Q: What does HSE give for a lithium–calcium defect pair (LiAl–CaAl) in w-AlN (charge 0, spin 1/2, about C1 symmetry, nucleus: N with 4 Al at 1.86 to 1.90 Å, 2.84 Å from the atom with the most spin)?
A: The isotropic ¹⁴N hyperfine coupling a is 5.06 MHz, the axial ¹⁴N hyperfine coupling b (A∥ = a + 2b) is 1.40 MHz, the quadrupole coupling eQVzz/h of ¹⁴N is 0.20 MHz, the field-gradient asymmetry η is 0.47, the net spin on the atom (in its Voronoi cell) is 0.025 electrons and the net s spin on the atom (in its PAW sphere) is 0.002 electrons.